Calculated properties

crystal	system	theory	remark	result
I4/mcm Zr2Ni(101) on Pnma SrZnO2(101)	-	r²SCAN+rVV10 with HSE06 band edges	this method failed a lab check: a barrier's change between two metals on one substrate	E_c − E_F at the interface 0.00 eV; E_F − E_v at the interface 3.86 eV
R3m molybdenum disulfide (0001) with an I4/mmm molybdenum disilicide (001) overlayer	-	r²SCAN+rVV10	-	d_min (film–substrate) 2.62 Å; interfacial dipole energy -0.33 eV
Fm-3m CaF2(111) on Fm-3m Ag(111)	-	r²SCAN+rVV10	this method missed its lab check	zero-frequency relative permittivity of the film in the normal direction 6.89
titanium (11-20)/single-layer tin monoxide contact	-	r²SCAN+rVV10 with HSE06 band edges	the sheet didn't stay whole; this method failed a lab check: a barrier's change between two contacts, against spectra	E_c − E_F at the interface 1.956 eV; E_F − E_v at the interface 2.032 eV
hafnium/4H-SiC (000-1)	-	r²SCAN	-	γ_int -0.65 J m-2
P-3m1 CaMg₂As₂ (0001) with a Pnma titanium monosilicide (001) overlayer	-	r²SCAN+rVV10	-	d_min (film–substrate) 2.57 Å; interfacial dipole energy 0.82 eV
fluorine interstitial at the Er₃Si₅(11-21)/Si(001) interface	sheet concentration of 0.42×10¹⁴ atoms/cm²	r²SCAN	an idealized interface; this method failed its lab check	segregation energy from bulk Si -2.67 eV; segregation energy E_seg from the Er₃Si₅ interior -0.73 eV; ΔΦ_Bn (doped − undoped) 0.00 eV
R-3m Ba₂NF (10-11) with a Pnma dicalcium silicide (001) overlayer	-	r²SCAN+rVV10	-	work of separation W_sep 1.00 J m-2; d_min (film–substrate) 2.21 Å; interfacial dipole energy 1.89 eV